{"formula": "short-circuited NiSi2(111)/AlN(0001)/NiSi2(111) capacitor with a wurtzite film and Si-terminated electrodes", "case": "8 cation planes thick, fluorite-type NiSi2 strained to fit the film, abrupt single-domain model, planes counted from the interface that the polarization points away from", "xc": "r²SCAN+rVV10", "remark": "not checked against measurements; the electrode is strained by up to 5.8%; an electrode reconstructed", "mean cation Bader charge in cation plane 7 [e]": 2.40, "mean cation Bader charge in cation plane 8 [e]": 2.29}
{"formula": "metal-ferroelectric-metal stack of (001)-oriented P4mm PbTiO3 and Pt(001) electrodes at zero bias", "case": "16 cation planes thick, ending in TiO2 below and PbO above, fcc Pt strained to fit the film, abrupt single-domain model, polarized toward the top interface, planes counted from the interface that the polarization points away from", "xc": "r²SCAN+rVV10", "remark": "not checked against measurements", "mean cation Bader charge in cation plane 7 [e]": 2.28, "mean cation Bader charge in cation plane 8 [e]": 1.43, "mean cation Bader charge in cation plane 9 [e]": 2.28, "mean cation Bader charge in cation plane 10 [e]": 1.43, "mean cation Bader charge in cation plane 11 [e]": 2.28, "mean cation Bader charge in cation plane 12 [e]": 1.43}
{"formula": "W/o-Hf0.5Zr0.5O2/W stack in short circuit ((001)-oriented Pca2_1 film, (110)-oriented metal)", "case": "8 cation planes thick, ordered alloy, bcc W strained to fit the film, abrupt single-domain model, polarization counted from cubic fluorite, with 1/2 N added for each outermost cation at its top interface, polarized away from the top interface, planes counted from the interface that the polarization points away from", "xc": "r²SCAN+rVV10", "remark": "not checked against measurements", "mean cation Bader charge in cation plane 7 [e]": 2.66, "mean cation Bader charge in cation plane 8 [e]": 2.29}
{"formula": "Cu/o-ZrO2/Cu stack in short circuit ((001)-oriented Pca2_1 film, (111)-oriented metal)", "case": "8 cation planes thick, fcc Cu strained to fit the film, abrupt single-domain model, polarization counted from cubic fluorite, planes counted from the interface that the polarization points away from", "xc": "r²SCAN+rVV10", "remark": "not checked against measurements", "mean cation Bader charge in cation plane 7 [e]": 2.68, "mean cation Bader charge in cation plane 8 [e]": 2.49}
{"formula": "(001)-oriented polar orthorhombic Hf0.5Zr0.5O2 (space group Pca2_1) between short-circuited tungsten-terminated WN(0001) electrodes", "case": "8 cation planes thick, ordered alloy, NiAs-type WN strained to fit the film, abrupt single-domain model, polarization counted from cubic fluorite, planes counted from the interface that the polarization points away from", "xc": "r²SCAN+rVV10", "remark": "not checked against measurements; the electrode is strained by up to 7.2%", "mean cation Bader charge in cation plane 7 [e]": 2.66, "mean cation Bader charge in cation plane 8 [e]": 2.32}